| compound | method | decimal logarithm of the permeability coefficient Φ in mol s⁻¹ m⁻¹ Pa^(−½) |
|---|---|---|
| H in Cu with 2000 ppm Y at 300 °C | PBE with harmonic transition-state theory and trapping | -13.96 |